Computed values

We ran HSE06 on r2SCAN geometries on a Ga atom (bonded to 4 O; 3.30 Å from the defect) at interstitial H (charge +1; as a hydroxyl; nearest metals Zn at 2.5 Å, Zn at 2.5 Å, In at 2.8 Å, In at 2.8 Å and Ga at 2.9 Å) in InGaZnO4 in a low-density amorphous state at 5.24 g/cm³ (remark: such values missed their lab check; a learned potential made the glass; includes a lasting rearrangement of the glass) and found that its ⁷¹Ga quadrupolar coupling constant C_Q is 17.8 MHz.